Computed values

aqueous Si-Br scission on post-halogen-etch Si (Si(SiH3)3-Br cluster) with F⁻ as the attacking species (4 further explicit waters, etchant at 1 mol/L, associative path) was studied in PBE0-D3(BJ)/SMD//B3LYP-D4 (remark: this method missed its lab check), where its Gibbs energy of the intermediate relative to the separated reactants (adduct, 25 °C) equals -28.4 kJ/mol and its Gibbs energy of the product complex relative to the separated reactants (25 °C) equals -33.7 kJ/mol.